First-principles data

Formula & Space group & System & Theory & Remark & ⁷³Ge isotropic HF parameter a [MHz] & Anisotropic ⁷³Ge hyperfine coupling constant b (A∥ = a + 2b) [MHz] \\
\hline
germanium & - & tungsten on a lattice site, at the measured lattice, charge -1, spin 1/2, about D2d symmetry, nucleus: Ge with 1 W at 2.45 Å and 3 Ge at 2.45 to 2.46 Å, 2.45 Å from the atom with the most spin, mean of 4 alike & PBEsol on HSE06 geometries & the isotropic part lacks core polarization & 13.5 & 0.26 \\
zinc-blende SiGe & F-43m & Ag on Si's site, an ordered alloy, charge -2, spin 1/2, about C1 symmetry, nucleus: Ge with 4 Si at 2.40 to 2.41 Å, 3.89 Å from the atom with the most spin & PBEsol on HSE06 geometries & the isotropic part lacks core polarization & -12.7 & -1.50 \\